Simulation summary

tetragonal magnesium cobalt nickel nitride MgCoNi2N in P4/mmm, #123 | r2SCAN | bulk modulus 184 GPa
tetragonal Ta-W-Mn compound Ta3WMn2 in P4/mmm, #123 | MACE-MPA-0 (machine-learned potential) | bulk modulus 279 GPa